Calculated properties

PBE run on NbTa (Cmmm) finished: volumetric mass density = 12.49 g/cm3, mean nearest-neighbour distance = 2.868 angstrom, unit cell dimension a = 3.312 angstrom, length of lattice vector b = 4.692 angstrom, c-axis lattice parameter = 4.684 angstrom, average nearest-neighbor distance at the 8-coordinate Ta site = 2.870 angstrom
PBEsol run on B2 AuZn finished: Voigt-Reuss-Hill Poisson ratio ν_VRH = 0.425